Crystal  Symmetry  Method  Reflectance dip wavelength [nm]  Reflectance R(λ_dip) [%]
ZnIrNiFe  I-4m2  r2SCAN  660  56
RuReV4  P4/mmm  r2SCAN  660  57
ZnNbTi6  P4/mmm  r2SCAN  440  48
AgPt4Ba2Ge3  P-4m2  r2SCAN  400  37
RhSc3O  I4/mcm  r2SCAN  620  37
AuAgY2  P4/mmm  r2SCAN  440  25
SrMgAg4Sn2  R-3m  r2SCAN  500  54
Ir3Ta2Mg  P4/mmm  r2SCAN  600  50